DFT results

1. wurtzite aluminum nitride, V_Al–S_N, charge +1, spin 3/2, about Cs symmetry, nucleus: Al with 4 N at 1.88 to 1.89 Å, 1.88 Å from the atom with the most spin, mean of 2 alike, the lower in isotropic coupling's size of 2 such: DD-PBE0 on HSE06 geometries (remark: the ground state is unsure; the isotropic part lacks core polarization) isotropic ²⁷Al hyperfine coupling a -9.33 MHz, axial ²⁷Al hyperfine coupling b (A∥ = a + 2b) 0.31 MHz
2. alpha-aluminium oxide in R-3c, No. 167, Zn_Al–N_O, charge +1, spin 1/2, about C1 symmetry, nucleus: Al with 5 O at 1.85 to 1.96 Å and 1 N at 1.94 Å, 1.94 Å from the atom with the most spin: DD-PBE0 on HSE06 geometries (remark: this charge is never the stable one; the isotropic part lacks core polarization) isotropic ²⁷Al hyperfine coupling a -16.9 MHz, axial ²⁷Al hyperfine coupling b (A∥ = a + 2b) 1.92 MHz